DFT results

* zinc-blende GaP in F-43m, O on P's site next to interstitial H, charge 0, C3v symmetry: DFT (r2SCAN) (remark: the cell may be too small) bond length r(H–Ga) at the defect centre (64-site cell, one-point Brillouin-zone sampling) 1.532 angstrom, bond length r(O–H) at the defect centre (64-site cell, one-point Brillouin-zone sampling) 1.955 angstrom, net integrated spin magnetization 0 μB